compound, space group, case, theory, remark, result
SnSi2C3, Imm2, -, DFT-PBE, -, formation energy 0.58 eV per atom
WPI, -, nanosheet, MACE-MPA-0 (machine-learned potential), -, lowest optical phonon at the zone centre (negative if imaginary) 100.9 cm⁻¹
TiMoNi2Si4, P2/m, -, DFT (r2SCAN), doubtful: it includes the strain energy of another functional's geometry, formation energy -0.37 eV per atom
FeCrI4, "Cm, monoclinic", -, DFT (LDA), -, net magnetic moment 1.31 μB per atom